Calculated properties

We ran r2SCAN on W substituting for Ta in TaNbSb2 (Imm2) (20% W) and found that its computed gap between the highest occupied and lowest unoccupied levels is 0.000 eV.
We ran PBE on cadmium incorporated on the thallium sublattice (Cd_Tl) in hexagonal Mo3TlTe3 (P63/m) (1 in 4) (remark: doubtful: it includes the strain energy of another functional's geometry) and found that its substitution energy is 0.70 eV.